Computed values

With RPBE//rev-vdW-DF2, we obtain for Ir(MeCp)(cod) adsorbed on Ir(111) precovered with 5.0 O per nm² (1.61 nm² cell, cod: 1,5-cyclooctadiene) (remark: the same calculation in rev-vdW-DF2 missed its lab check on clean surfaces) an adsorption energy, with more negative values meaning stronger binding of 0.21 eV and a change in E_ads with respect to the pristine surface (positive = less strongly bound) of -0.24 eV.
Calculations on WO2Cl2 adsorbed on the silicon-terminated (112) face of tetragonal WSi2 already covered with 8.0 chlorine atoms per square nanometer (1.24 nm² cell) with rev-vdW-DF2 (remark: this method missed its lab check on clean surfaces; the surface itself rearranges; the layer rearranges into a higher form than its reference, and a lower one may exist; an adsorbed state may be short-lived; the layer has a lower arrangement that the search missed; may include a further rebuilding of the surface) yield an adsorption energy, with more negative values meaning stronger binding of -0.68 eV.
With ωB97M-V//r2SCAN+rVV10, we obtain for hexafluoroacetylacetone (enol) adsorbed on GaN(0001), with OH on three in four of the top Ga atoms and H2O on the rest (coverage 0.95 per nm², intact) (remark: not checked against measurements; the slab has an unscreened polarization field; the surface is metastable, as it has a lower form; at best metastable, as a reacted form is lower in r2SCAN+rVV10) an E_ad (negative values indicate attraction to the surface) of -0.74 eV.
Calculations on CH2CCH2/Cl-covered δ-Ni2Si(100) (b < a < c, Ni-terminated, 1.9 Cl/nm²) (1.05 nm² cell) with r2SCAN+rVV10//rev-vdW-DF2 (remark: the same calculation in rev-vdW-DF2 missed its lab check on clean surfaces; the layer rearranges into a higher form than its reference, and a lower one may exist) yield an adsorption energy, with more negative values meaning stronger binding of -1.68 eV and a change in E_ads with respect to the pristine surface (positive = less strongly bound) of 0.29 eV.
Calculations on InMe3 adsorbed on bare 4H-SiC(11-20) (coverage 0.93 per nm², intact) with ωB97M-V//r2SCAN+rVV10 (remark: the same calculation in r2SCAN+rVV10 missed its lab check; partly dissociated, with a bond stretched by over 18%; at best metastable, as a reacted form is lower in r2SCAN+rVV10) yield an E_ad (negative values indicate attraction to the surface) of -2.97 eV.
Calculations on NH2 adsorbate on chlorinated α-Al2O3(0001) with σ(terminal Cl) = 5.1 nm⁻² and σ(bridging OH) = 5.1 nm⁻² (coverage 0.73 per nm², intact) with HSE06-D3//r2SCAN+rVV10 (remark: not checked against measurements; at best metastable, as a reacted form is lower in r2SCAN+rVV10) yield an E_ad (negative values indicate attraction to the surface) of -1.19 eV.
With rev-vdW-DF2, we obtain for HCOOH on O/Ru(10-15) at an O precoverage of 8.9 atoms/nm² (1.35 nm² cell) (remark: this method missed its lab check on clean surfaces; the search may have missed a lower arrangement of the layer) an adsorption energy, with more negative values meaning stronger binding of -0.97 eV.
With r2SCAN+rVV10, we obtain for C2H6 on the fluorinated rutile SnO2(110) surface carrying 4.7 terminal and 4.7 bridging F atoms per nm² (coverage 0.78 per nm², intact) (remark: not checked against measurements; depends on the slab's thickness) an E_ad (negative values indicate attraction to the surface) of -0.24 eV.
With rev-vdW-DF2, we obtain for Ni(Me-amd)2 adsorbed on Al-terminated NiAl(100) (Me-amd: N,N'-dimethylacetamidinate) (remark: this method missed its lab check; some starts fell apart, so it may be short-lived) an adsorption energy, with more negative values meaning stronger binding of -6.32 eV and an E_f (vs. Ni(s), CH4(g), NH3(g), H2(g)) of 4.12 eV.
Calculations on HBr on the (101) surface of α-cristobalite SiO2 carrying 4.9 Si–H groups per nm² (coverage 0.61 per nm², intact) with HSE06-D3//r2SCAN+rVV10 (remark: not checked against measurements) yield an E_ad (negative values indicate attraction to the surface) of -0.29 eV.
With rev-vdW-DF2, we obtain for Al(CH3CH(CH2)CH3)2(MeCp) adsorbed on Al-terminated D023-ZrAl3(110) (remark: this method missed its lab check) an adsorption energy, with more negative values meaning stronger binding of -1.35 eV and a formation energy referenced to solid Al and gas-phase CH4 and H2 of 10.07 eV.
Calculations on adsorbed RuCl4 on the aluminum-terminated (100) surface of RuAl already bearing 6.5 CH3 per square nanometer (1.07 nm² cell) with optB88-vdW//rev-vdW-DF2 (remark: the same calculation in rev-vdW-DF2 missed its lab check on clean surfaces; the layer rearranges into a higher form than its reference, and a lower one may exist) yield an adsorption energy, with more negative values meaning stronger binding of -2.73 eV and a change in E_ads with respect to the pristine surface (positive = less strongly bound) of 4.21 eV.
With HSE06-D3//r2SCAN+rVV10, we obtain for CoCp2 adsorbed on amorphous HfO2 with 6.7 F per nm² (coverage 0.84 per nm², intact) (remark: not checked against measurements; one small patch, and a learned potential made the glass; the surface is metastable, as it has a lower form) an E_ad (negative values indicate attraction to the surface) of -1.27 eV.
Calculations on HCOOH on Mo(110) with 7.1 preadsorbed CO per nm² (1.12 nm² cell) with RPBE//rev-vdW-DF2 (remark: the same calculation in rev-vdW-DF2 missed its lab check on clean surfaces) yield an adsorption energy, with more negative values meaning stronger binding of -0.20 eV and a change in E_ads with respect to the pristine surface (positive = less strongly bound) of 0.47 eV.
With optB88-vdW//rev-vdW-DF2, we obtain for Si2Cl6 on Si-terminated Mo3Si(110) with 8.9 preadsorbed Si atoms per nm² (1.35 nm² cell) (remark: the same calculation in rev-vdW-DF2 missed its lab check on clean surfaces) an adsorption energy, with more negative values meaning stronger binding of -0.78 eV.
Calculations on cod adsorbed on Al/Cu-terminated η2-CuAl(001) (axes b < c < a) (cod: 1,5-cyclooctadiene) with RPBE//rev-vdW-DF2 (remark: the same calculation in rev-vdW-DF2 missed its lab check) yield an adsorption energy, with more negative values meaning stronger binding of -0.26 eV and a ΔE_form (ref. CH4(g) and H2(g)) of 9.03 eV.
With HSE06-D3//r2SCAN+rVV10, we obtain for C2H4 adsorbate on a clean wurtzite ZnO(10-10) slab (coverage 0.75 per nm², intact) an E_ad (negative values indicate attraction to the surface) of -0.76 eV.
With r2SCAN+rVV10//rev-vdW-DF2, we obtain for Co(tmeda)Cl2 adsorbed on Si-terminated CoSi2(111) (tmeda: tetramethylethylenediamine) (remark: the same calculation in rev-vdW-DF2 missed its lab check; some starts fell apart, so it may be short-lived) an adsorption energy, with more negative values meaning stronger binding of -2.30 eV and a formation energy relative to Co(s), CH4(g), NH3(g), HCl(g) and H2(g) of 2.71 eV.
Calculations on acetylacetone (enol) adsorbed on fluorinated MgO(111), with 13.1 bridging F per nm² (coverage 1.09 per nm², intact) with rev-vdW-DF2//r2SCAN+rVV10 (remark: not checked against measurements) yield an E_ad (negative values indicate attraction to the surface) of -0.39 eV.
With vdW-DF2, we obtain for Me3SiNMe2/bare IrO2(110) (coverage 0.83 per nm², intact) (remark: the same calculation in r2SCAN+rVV10 missed its lab check; distant slab atoms move, so it may depend on the cell's size; the thin slab distorts; at best metastable, as a reacted form is lower in r2SCAN+rVV10) an E_ad (negative values indicate attraction to the surface) of -1.97 eV.
Calculations on OH on GaAs(100)-(2×2) terminated by As-S dimers (coverage 0.78 per nm², intact) with r2SCAN+rVV10 (remark: not checked against measurements; a self-trapped state could be lower; the gap nearly closes, so it's sensitive to the cell and method; a bond of the surface opens) yield an E_ad (negative values indicate attraction to the surface) of -2.14 eV.
Calculations on SiH2(NEt2)2 adsorbed on fluorinated β-Ga2O3(010), with 2.9 terminal F and 8.7 bridging F per nm² (coverage 0.49 per nm², intact) with HSE06-D3//r2SCAN+rVV10 (remark: not checked against measurements; the surface is metastable, as it has a lower form) yield an E_ad (negative values indicate attraction to the surface) of -2.13 eV.
Calculations on BCl3 on AlN(10-10) (F on every top Al, H on every top N, one each) (coverage 1.08 per nm², intact) with RPBE-D3//r2SCAN+rVV10 (remark: not checked against measurements; at best metastable, as a reacted form is lower in r2SCAN+rVV10) yield an E_ad (negative values indicate attraction to the surface) of -0.39 eV.
Calculations on WF6(ads) on bare monoclinic-phase WO3(001) (coverage 0.92 per nm², intact) with rev-vdW-DF2//r2SCAN+rVV10 (remark: not checked against measurements) yield an E_ad (negative values indicate attraction to the surface) of -0.45 eV.
With RPBE, we obtain for OH adsorbate on the clean (111) surface of silver (coverage 0.87 per nm², intact) (remark: the same calculation in r2SCAN+rVV10 missed its lab check) an E_ad (negative values indicate attraction to the surface) of -2.21 eV.
With optB88-vdW//rev-vdW-DF2, we obtain for Rh(EtCp)(chd) adsorbed on Rh(111) precovered with 1.3 (EtCp) per nm² (1.57 nm² cell, chd: 1,3-cyclohexadiene) (remark: the same calculation in rev-vdW-DF2 missed its lab check on clean surfaces) an adsorption energy, with more negative values meaning stronger binding of -1.33 eV and a change in E_ads with respect to the pristine surface (positive = less strongly bound) of 0.19 eV.
With HSE06-D3//r2SCAN+rVV10, we obtain for NO on fluorinated anatase-phase TiO2(101) with terminal and bridging F densities of 5.2 and 5.2 nm⁻² (coverage 0.86 per nm², intact) (remark: not checked against measurements; the program warned about an electronic state; the gap nearly closes, so it's sensitive to the cell and method) an E_ad (negative values indicate attraction to the surface) of -0.15 eV.
With r2SCAN+rVV10, we obtain for OH adsorbate on the clean (110) face of rutile-structured GeO2 (coverage 0.93 per nm², intact) (remark: not checked against measurements; a self-trapped state could be lower; the gap nearly closes, so it's sensitive to the cell and method; depends on the slab's thickness) an E_ad (negative values indicate attraction to the surface) of -1.39 eV.
With optB88-vdW//rev-vdW-DF2, we obtain for Sc(acac)3 adsorbed on Al/Sc-terminated Al3Sc(111) precovered with 2.5 CH3CH(CH2)CH3 per nm² (2.03 nm² cell, acac: acetylacetonate) (remark: the same calculation in rev-vdW-DF2 missed its lab check on clean surfaces) an adsorption energy, with more negative values meaning stronger binding of -2.84 eV and a change in E_ads with respect to the pristine surface (positive = less strongly bound) of 0.30 eV.
Calculations on Al(CH3CH(CH2)CH3)2(hfac) adsorbed on Al/Cu-terminated θ-CuAl2(101) (hfac: hexafluoroacetylacetonate) with optB88-vdW//rev-vdW-DF2 (remark: the same calculation in rev-vdW-DF2 missed its lab check; the surface itself rearranges) yield an adsorption energy, with more negative values meaning stronger binding of -2.16 eV and a formation energy relative to Al(s), CH4(g), H2O(g), HF(g) and H2(g) of 10.32 eV.
With HSE06-D3//r2SCAN+rVV10, we obtain for the F2 adsorption complex on an isolated two-dimensional WS2 single layer (coverage 0.72 per nm², intact) (remark: not checked against measurements; at best metastable, as a reacted form is lower in r2SCAN+rVV10) an E_ad (negative values indicate attraction to the surface) of -0.08 eV.
With optB88-vdW//rev-vdW-DF2, we obtain for F_ad on the Si-terminated TaSi2(10-12) slab already carrying 3.9 Cl adatoms per nm² (1.53 nm² cell) (remark: the same calculation in rev-vdW-DF2 missed its lab check on clean surfaces) an adsorption energy, with more negative values meaning stronger binding of -5.28 eV and a change in E_ads with respect to the pristine surface (positive = less strongly bound) of -0.19 eV.